First-principles data

freestanding (111)-oriented monoclinic ZrO$_2$ (P21/c) thin film with a thickness of 6 cation layers, clean surfaces, 1 Sr substituting for Zr and 1 O vacancy per 49 Å² cell, dopants in the surface cation layer; LDA on r²SCAN+rVV10 geometries (remark: not checked against measurements); solution energy relative to rock-salt SrO and monoclinic ZrO$_2$: -0.563 eV per Sr; doping-induced shift of the dopant-side vacuum level relative to the far-side vacuum level: -0.35 eV